DFT results

When rhombohedral Ga4AlBN6 (R3) (P = 4 GPa) is calculated with mBEEF (remark: doubtful: the pseudopotential, basis or grid may have caused an error), the volume is 9.9 Å3/atom.
We ran rev-vdW-DF2 on tetragonal MoPtAl2 (P4/mmm) (-2% isotropic strain within the (001) plane) and found that its lowest zone-center optical phonon frequency (negative if imaginary) is 112.3 cm^-1.
We ran r²SCAN on Na2LiInBrCl5 (P1) and found that its mean Cl–neighbor distance (4 nearest neighbors) is 2.692 Å.
We ran HSE06 on SrRhGe2Si (I4mm) and found that its density of states N(E) averaged over approximately EF ± 0.2 eV is 0.297 states/eV per atom.
We ran PBEsol on orthorhombic HfSnO4 (Cmmm) (P = 2.5 GPa) and found that its volume is 12.2 Å3/atom.
We ran PET-OMAD-S (machine-learned potential) on AuSb (Cmcm) (remark: doubtful: it relaxed to a cell whose proportions differ from the given one's by over 8%; without LO-TO splitting) and found that its top zone-centre optical mode is 165 cm^-1.
When trigonal BaSr2ZnSi2O8 (P-3m1) is calculated with PBEsol (remark: without LO-TO splitting), the top zone-centre optical mode is 992 cm^-1.
When orthorhombic BaCa3O4 (Cmmm) is calculated with MACE-MPA-0 (machine-learned potential), the volume is 16.1 Å3/atom.
When tetragonal Rh2ZnGe (P4/mmm) is calculated with PET-MAD-S 1.6 (machine-learned potential), the volume is 13.6 Å3/atom.
When MAX-phase Hf2SnN is calculated with HSE06, the calculated bandgap is 0.00 eV.
When tetragonal MgCu2GeTe4 (I-42m) (P = 8 GPa) is calculated with HISS, the calculated direct band gap is 1.659 eV.
When rhombohedral InAl5Sb6 (R3) is calculated with HSE06, the calculated bandgap is 1.45 eV.
We ran r²SCAN on tetragonal Ta2AuAl (I4/mmm) and found that its resistivity ρ at 300 K is 13.9 μΩ-cm.
When Cs2Ag3H5 (C2/m) is calculated with DD-r2SCANH, the calculated direct band gap is 2.946 eV.
We ran HISS on ScNb2Si (P4/mmm) and found that its volume is 17.3 Å3/atom.
When rhombohedral PdPtH6 (R-3) (-0.8% isotropic strain within the (10-10) plane) is calculated with PBEsol+DMFT, the long-time d-shell moment in the paramagnet (maximum over sites) is 0.018 μ_B, the maximum equal-time d-shell moment is 0.816 μ_B and the mass enhancement m*/m is 1.021.
When trigonal ScAl3N4 (P3m1) (-0.5% isotropic strain within the (0001) plane) is calculated with r²SCAN, the volume is 11.3 Å3/atom.
When CaHfN2 (I41/amd) is calculated with PBEsol, the volume is 12.7 Å3/atom.
We ran WC on Rb2Au2Se3S (Amm2) and found that its electron band mass is 0.68 m_0.
When cubic LaYCuZn (F-43m) is calculated with PET-OMat-S (machine-learned potential), the GH is 22.38 GPa, the Young's modulus (Voigt–Reuss–Hill average) is 59.19 GPa, the c11 is 79.53 GPa, the c12 is 43.57 GPa, the c44 is 25.91 GPa and the ν_VRH is 0.322.
When half-Heusler TiIrAs (+1% isotropic strain within the (001) plane) is calculated with HSE06, the calculated direct band gap is 1.437 eV.
We ran PBEsol on orthorhombic Ti2NbN3 (Immm) and found that its polycrystalline longitudinal elastic wave velocity vl is 9.231 km s⁻¹, its aggregate shear-wave velocity VS is 5.320 km s⁻¹ and its elastic Debye temperature θD is 824.3 K.
When tetragonal CoPtSi4 (P4/mmm) is calculated with PET-OMAD-S (machine-learned potential), the elastic Debye temperature θD is 381.6 K.
We ran LDA on orthorhombic Mn2Mo (Fmmm) (remark: doubtful) and found that its magnetic moment per atom is 1.14 μB/atom.